Computed values

optB88-vdW//r2SCAN+rVV10 predicts that the reaction O-H* + Ru(dmbd)(CO)3 → O-Ru(CO)3(dmbd·H)* (Ru(dmbd)(CO)3 = tricarbonyl(2,3-dimethylbutadiene)ruthenium) at a full inhibitor layer of (dimethylamino)trimethylsilane (bound by SiMe3(NMe2) + H* → SiC3H9* + C2H7N; 2.8 per nm²) on amorphous SiO2 surface with an OH density of 4.1 nm⁻² (cell footprint 1.45 nm²) (remark: not checked against measurements; a higher saddle may lie on the way; one patch of a glass that a learned potential made; the slab has a lower form) has a saddle-point energy relative to the isolated reactants of 2.84 eV and a reaction barrier from the adsorbed state of 3.61 eV.

optB88-vdW//r2SCAN+rVV10 predicts that the reaction AlMe3 → AlMe2* + Me* (AlMe3 = trimethylaluminium) at a full inhibitor layer of acetic acid (bound by AcOH → C2H3O2* + ½ H2; 7.6 per nm²) on bare Ru(0001) surface (cell footprint 1.57 nm²) (remark: not checked against measurements; from a constrained structure, not a true saddle; the inhibitors move aside, over an unknown barrier) has a saddle-point energy relative to the isolated reactants of 2.73 eV and a reaction barrier from the adsorbed state of 3.50 eV.